Computed values

When Li2RuO3 (C2/m) is calculated with r2SCAN meta-GGA, the average volume per atom is 8.7 Å3/atom.
We ran r2SCANh on orthorhombic SbTeY (Pnma) and found that its theoretical electronic band gap is 0.64 eV.
When Ti2TaSb2 (P4/mbm) (start: r²SCAN) is calculated with G₀W₀@r2SCAN, the inelastic lifetime τ of 2 eV electrons in the G0W0 approximation is 3.22 fs, the inelastic mean free path (IMFP) of 2 eV electrons from G₀W₀ is 0.7 nm, the G0W0 hole lifetime at 2 eV is 4.8 fs, the hole IMFP at 2 eV (G0W0) is 1.4 nm and the inelastic mean free path (IMFP) of 5 eV electrons from G₀W₀ is 0.4 nm.
We ran HSE06 hybrid DFT on orthorhombic F5TeTl (Pnma) and found that its theoretical minimum direct band gap is 6.13 eV.
We ran r2SCAN meta-GGA on a (113)-oriented surface of monoclinic Nb3NiSi3 (C2/m) (no spin) and found that its E_surf is 1.98 J m⁻².
When Mg6Se5S (C2/m) is calculated with phonons at Γ and the response to a field (r2SCAN), the AMSET input static dielectric constant ε_0 is 16.8 and the effective polar-mode energy E_po is 40 meV.
When the (102) surface of La2Pd3Si (Pmm2) is calculated with r2SCAN meta-GGA, the E_surf is 0.93 J m⁻².
When GdRu2Al10 (Cmcm) is calculated with r2SCAN meta-GGA, the formation energy from the elements is -0.56 eV per atom.